Simulation summary

Ru(0001) slab with an ordered (2×2) overlayer of O adatoms in threefold hcp positions (¼ monolayer), surface Ru atom (bonded to 9 Ru, and to 2 C of the adsorbate; 1.1 Å below the adsorbate-free surface's top heavy atom; one of 2 alike) beside the adsorbed product of the step RuCp2 → Ru(C5H5)* + C5H5*, coverage 0.99 per nm²; r²SCAN+rVV10 (remark: the product may have lower forms); lower end of the Ru–Ru bond-length range 2.60 angstrom; Ru-Ru bond length (max) 2.77 angstrom; shortest Ru–C bond length to the adsorbate 2.26 angstrom; longest Ru–C bond length to the adsorbate 2.40 angstrom